Calculated properties

With DFT-PBE, we obtain for orthorhombic HfZr2Se6 in Immm a volume of 23.6 Å³ per atom.
Calculations on an ultrathin sheet of ZrSnSe3Te with DFT-PBEsol yield a lowest optical phonon at the zone centre (negative if imaginary) of 47.16 cm⁻¹.
With DFT-PBEsol, we obtain for monoclinic SiO2 in C2/c (remark: doubtful) a hole mass (harmonic mean over directions) of 2.552 m_e.
With MACE-MPA-0 (machine-learned potential), we obtain for monoclinic CoAg2Cu in P2/m a formation energy of 0.33 eV per atom.
Calculations on NbWSe4 in P-3m1 (-2.4% biaxial strain in the (0001) plane, other dimensions held) with rev-vdW-DF2 yield a density of states within about 0.4 eV of the Fermi level of 0.439 states/eV per atom, an energy relative to the unstrained cell of 17.10 meV/atom and a mean in-plane stress, positive in tension of -5.468 GPa.
Calculations on CO2 in P6222 (at 12 GPa) with DFT-r2SCAN (remark: doubtful) yield an electron effective mass of 0.76 electron masses.
Calculations on WMo in P4/mmm with DFT-r2SCAN yield a density of states within about 0.2 eV of the Fermi level of 0.488 states/eV per atom.
Calculations on tetragonal PtMn in P4/mmm (under a pressure of 10 GPa, initially Cmmm) with DFT-PBEsol yield a magnetic moment of 1.98 μB per atom.
Calculations on monoclinic CaCdCl4 in P2/m with HSE06@PBE yield a calculated band gap of 5.13 eV.
Calculations on rutile SnO2 ((001) plane strained biaxially by +1%) with PET-MAD-S 1.6 (machine-learned potential) yield an energy relative to the unstrained cell of 2.335 meV/atom and a mean in-plane stress, positive in tension of 3.042 GPa.
With DFT-PBEsol, we obtain for tetragonal Mn3Co3Al2 in P-4m2 a formation energy of -0.13 eV per atom.
With RPBE, we obtain for a sheet of WTe2 (-1.6% uniaxial strain in its plane, at right angles to a shortest lattice vector) an electron affinity of 3.29 eV.